First-principles data

HSE06-D3(BJ)//r²SCAN+rVV10 run on dimer-reconstructed Si(100)-(2×1) surface with each dimer atom capped by one H, etch step (*Si)2(*SiH)SiH + Br2(g) → (*Si)2(*SiH)SiBr + HBr(g) (Br2 replacing H), 1.18 nm² surface cell (remark: not checked against measurements) finished: adsorption energy before reaction (negative if bound) = -0.43 eV
HSE06-D3(BJ)//r²SCAN+rVV10 run on dimerized Si0.5Ge0.5(100)-(2×1) with all dimer atoms singly capped by hydrogen, etch step (*Si)2(*SiH)Ge(OH) + H2O(g) → (*Si)(*SiH)Ge(OH)2 + *SiH (H2O breaking the Ge-Si back bond), Ge center, neighbors before reaction O (1.81 Å), Si (2.40 Å), Si (2.42 Å) and Si (2.46 Å), scission of the 2.42 Å bond, 1.22 nm² cell (remark: not checked against measurements; one random arrangement of the alloy) finished: adsorption energy before reaction (negative if bound) = -0.46 eV, reaction energy (from the separated reactants to the product) = 0.44 eV
HSE06-D3(BJ)//r²SCAN+rVV10 run on H-covered Ge(111), reaction Si3H8(g) + H* → Si2H5* + SiH4(g) (exchange with a surface group; the molecule's Si atom gives one of its own H atoms to the leaving group, and takes the surface's) at a surface Ge atom, 1.25 nm² cell (remark: not checked against measurements) finished: adsorption energy before reaction (negative if bound) = -0.50 eV, reaction energy (from the separated reactants to the separated products) = -0.65 eV, reaction energy (from the separated reactants to the adsorbed products, before desorption) = -0.92 eV, desorption energy of the gaseous product = 0.27 eV
r²SCAN+rVV10 run on amorphous SiO2 with a surface OH density of 4.1 nm⁻², etch step (*O)3SiF + H2(g) → (*O)2SiHF + *OH (H2 breaking the Si-O back bond), Si center, neighbors before reaction F (1.58 Å), O (1.60 Å), O (1.61 Å) and O (1.63 Å), scission of the 1.63 Å bond, 1.45 nm² cell (remark: not checked against measurements; one patch of a glass that a learned potential made; one site of one small amorphous model; the reference surface relaxed to a lower form; the surface is metastable, as it has a lower form) finished: adsorption energy before reaction (negative if bound) = -0.07 eV, reaction energy (from the separated reactants to the product) = 0.16 eV
HSE06-D3(BJ)//r²SCAN+rVV10 run on hydroxylated α-Al2O3(0001), with 15.3 bridging OH per nm², reaction O-H* + AlH3(NEtMe2) → O-AlH2(NEtMe2)* + H2 (first ligand exchange), 1.37 nm² cell (remark: not checked against measurements) finished: adsorption energy before reaction (negative if bound) = -1.25 eV, reaction energy (from the separated reactants to the separated products) = -1.34 eV, reaction energy (from the separated reactants to the separated products, at the best site found) = -1.91 eV, reaction energy (from the separated reactants to the adsorbed products, before desorption) = -1.46 eV, desorption energy of the gaseous product = 0.12 eV
HSE06-D3(BJ)//r²SCAN+rVV10 with a ωB97M-V cluster correction run on a-Si3N4 (NH2 areal density = 4.3 nm⁻², NH areal density = 4.3 nm⁻²), etch step (*N)3Si(NH2) + HF(g) → (*N)3SiF + NH3(g) (HF replacing NH2), reaction site: Si, initial bonds to N: 1.72, 1.75, 1.77 and 1.77 Å, bond broken: 1.72 Å, cell area: 1.16 nm² (remark: not checked against measurements; one patch of a glass that a learned potential made; one site of one small amorphous model; the surface is metastable, as it has a lower form) finished: adsorption energy before reaction (negative if bound) = -0.88 eV
rev-vdW-DF2//r²SCAN+rVV10 run on Ir(111), with a quarter layer of O in fcc hollows (2×2), etch step HBr(g) → Br (on 1 Ir) + H (on 1 O) (HBr splitting its H-Br bond, starting over Ir and O), 1.02 nm² cell (remark: not checked against measurements) finished: adsorption energy before reaction (negative if bound) = -0.63 eV, reaction energy (from the separated reactants to the product) = -1.29 eV
rev-vdW-DF2//r²SCAN+rVV10 run on Si(001)-(2×1) with spectator H adatoms and a single Sn atom in the closest equivalent top-layer site without a direct bond to the reaction site, reaction Ge2H6(g) → GeH3* + GeH3* (dissociative adsorption) at the two atoms of one dimer (bare Si and bare Si), 2.36 nm² surface cell (remark: not checked against measurements) finished: adsorption energy before reaction (negative if bound) = -0.51 eV, reaction energy (from the separated reactants to the product) = -2.47 eV
HSE06-D3(BJ)//r²SCAN+rVV10 run on hydroxylated (001) surface of monoclinic ZrO2, bearing 7.5 bridging OH groups per square nanometre, reaction O-Hf(NEtMe)3* + H2O → O-Hf(NEtMe)2(OH)* + HNEtMe (co-reactant's ligand exchange; following O-H* + Hf(NEtMe)4 → O-Hf(NEtMe)3* + HNEtMe; the grafted Hf is bonded to two O and one OH of the surface), 1.07 nm² surface cell (remark: not checked against measurements) finished: adsorption energy before reaction (negative if bound) = -0.85 eV, reaction energy (from the separated reactants to the separated products) = -0.62 eV, reaction energy (from the separated reactants to the separated products, at the best site found) = -1.14 eV, reaction energy (from the separated reactants to the adsorbed products, before desorption) = -1.19 eV, desorption energy of the gaseous product = 0.57 eV
ωB97M-V//r²SCAN+rVV10 run on vicinal 4H-SiC(000-1) surface with bilayer steps and H termination, reaction SiH2Cl2(g) + H* → SiH2Cl* + HCl(g) (exchange with a surface group; the two bonds swap partners) at a surface Si atom at a step's edge, 2.62 nm² surface cell (remark: not checked against measurements) finished: adsorption energy before reaction (negative if bound) = -0.44 eV, reaction energy (from the separated reactants to the separated products) = 0.89 eV, reaction energy (from the separated reactants to the adsorbed products, before desorption) = 0.68 eV, desorption energy of the gaseous product = 0.21 eV
HSE06-D3(BJ)//r²SCAN+rVV10 run on H/Si(001)-(2×1), H-covered everywhere but the reaction site, reaction Ge2H6(g) → GeH3* + GeH3* (dissociative adsorption; GeH3 goes to the Ga atom and GeH3 to the Si atom) at the two atoms of one dimer (bare Si and bare Ga), 2.36 nm² surface cell (remark: not checked against measurements) finished: adsorption energy before reaction (negative if bound) = -0.74 eV, reaction energy (from the separated reactants to the product) = -1.23 eV
HSE06-D3(BJ)//r²SCAN+rVV10 run on GaAs (110) surface, otherwise clean, reaction H2(g) + CH3* → H* + CH4(g) (exchange with a surface group; the molecule's H atom bonds to the surface group's C atom, and the rest of the molecule stays on the surface) at a surface Ga atom, adjacent As-H group, surface supercell of 1.35 nm² (remark: not checked against measurements) finished: adsorption energy before reaction (negative if bound) = -0.12 eV, reaction energy (from the separated reactants to the separated products) = 0.01 eV, reaction energy (from the separated reactants to the adsorbed products, before desorption) = -0.25 eV, desorption energy of the gaseous product = 0.26 eV